Compound  System  Functional  Remark  Result
α-GeTe  point defect C_Ge  r²SCAN+rVV10  this charge state isn't settled  distance from the C atom to its nearest neighbour, Ge (charge 0) 2.02 Å; displacement of the C atom from the lattice site (charge 0) 2.72 Å; distance from the C atom to its nearest neighbour, Ge (charge -2) 2.04 Å; displacement of the C atom from the lattice site (charge -2) 2.52 Å
α-GeSe  point defect C_Se  DD-RSH-CAM  -  distance from the C atom to its nearest neighbour, Ge (charge 0) 1.82 Å; displacement of the C atom from the lattice site (charge 0) 0.62 Å; distance from the C atom to its nearest neighbour, Ge (charge -1) 2.00 Å; displacement of the C atom from the lattice site (charge -1) 0.43 Å; distance from the C atom to its nearest neighbour, Ge (charge -2) 2.00 Å; displacement of the C atom from the lattice site (charge -2) 0.40 Å